Calculated properties

orthorhombic BTO | GW (G0W0 from PBE) | calculated bandgap: 3.61 eV; vs experimental value: BaTiO3 (P4mm): band gap = 3.25 eV